Y8Si11(011) (Imm2, #44), Y-terminated, with Si beneath and, on the other side, YSi-terminated, with Si beneath
functional: r2SCAN meta-GGA
mean surface energy γ: 1.17 J/m2
mean tensile surface stress τ (in-plane average): 1.3 N/m

MoMg3N4 (Pmn2_1, #31), N self-interstitial (N(i))
functional: r2SCAN with HSE06 band edges
remark: further charges may be stable
emission linewidth at room temperature for electron capture by the +1 charge state: 0.72 eV

shandite-type In2Co3S2
functional: r2SCAN meta-GGA
Co–S nearest-neighbor distance: 2.16 Å
Co–In nearest-neighbor distance: 2.65 Å

diamond cubic silicon (Fd-3m, #227), substitutional Bi (BiSi)
functional: HSE06 hybrid DFT
remark: shallow levels aren't counted
highest stable charge state q_max: 1 e
lower limit of the stable charge-state range: 0 e